Simulation summary

When a Si dangling bond (backed by three Si, a model of the Pb1 centre) near the interface of SiO₂ on (001) silicon (model 4) (located in Si, interface 2 at a distance of 0.8 Å) is calculated with TASK (remark: one site in one model; shallow levels aren't counted), the equilibrium trap charge state with E_F at E_v of Si is 0.00 e and the stable charge state with the Fermi level at the conduction band minimum of Si is -1 e.